First-principles data

At the SOGGA11 level, monoclinic AgCl₄ (C2/m) shows a 589 nm reflectivity of 9.615 %, a n(589 nm) of 1.516, an imaginary refractive index (589 nm) of 0.616, a n(193 nm) of 1.906 and an imaginary refractive index (193 nm) of 0.033.

At the PBEsol level, monoclinic NiCuCo₁₀ (Cm) (remark: doubtful: it relaxed to a cell whose proportions differ from the given one's by over 8%) shows a 589 nm reflectivity of 71.90 %, a n(589 nm) of 3.060, an imaginary refractive index (589 nm) of 5.204, a n(193 nm) of 1.476 and an imaginary refractive index (193 nm) of 2.142.

At the MS-B86bl level, monoclinic Au₂Pd₂W (Cm) shows a 589 nm reflectivity of 59.88 %, a n(589 nm) of 4.949, an imaginary refractive index (589 nm) of 3.735, a n(193 nm) of 1.346 and an imaginary refractive index (193 nm) of 1.855.

According to rVV10, tetragonal Ti₄P₅ (I4/m) has a 589 nm reflectivity of 52.31 %, a n(589 nm) of 3.587, an imaginary refractive index (589 nm) of 3.007, a n(193 nm) of 1.459 and an imaginary refractive index (193 nm) of 2.079.

At the mBJ level, the Be_{Ge} defect in hexagonal-diamond Ge (P6₃/mmc) (2.78% Be-doped) shows a 589 nm reflectivity of 36.05 %, a n(589 nm) of 3.897, an imaginary refractive index (589 nm) of 0.627, a n(193 nm) of 0.910 and an imaginary refractive index (193 nm) of 2.665.

At the r²SCAN+rVV10 level, TaSn3Te6Se2 (Pm) (remark: doubtful) shows a 589 nm reflectivity of 35.07 % and a n(589 nm) of 2.928.

According to HSE06+BSE, monoclinic Al₂Ag₃NaB₂S₈ (C2) has a 589 nm reflectivity of 20.02 % and a n(589 nm) of 2.620.

At the HSE06 level, CsRbCuAuCl6 (I-4m2) (remark: doubtful: two programs disagree under PBEsol) shows a 589 nm reflectivity of 28.59 % and an imaginary refractive index (589 nm) of 1.350.

At the r2SCAN level, antifluorite OsK₂Br₆ shows a 589 nm reflectivity of 11.31 %, a n(589 nm) of 1.812, an imaginary refractive index (589 nm) of 0.514, a n(193 nm) of 1.751 and an imaginary refractive index (193 nm) of 0.739.

At the PBEsol level, monoclinic Ga₃In₂BAs₆ (Pm) shows a 589 nm reflectivity of 41.46 %, a n(589 nm) of 4.217, an imaginary refractive index (589 nm) of 1.264, a n(193 nm) of 1.073 and an imaginary refractive index (193 nm) of 2.545.

According to MVS, trigonal MoTaCN (P3̄m1) has a 589 nm reflectivity of 54.85 %, a n(589 nm) of 3.436, an imaginary refractive index (589 nm) of 3.281, a n(193 nm) of 2.043 and an imaginary refractive index (193 nm) of 1.895.

At the v2-sregTM level, tetragonal GaPd₃Sr (P4/nmm) shows a 589 nm reflectivity of 57.52 %, a n(589 nm) of 1.959, a n(193 nm) of 1.066 and an imaginary refractive index (193 nm) of 1.083.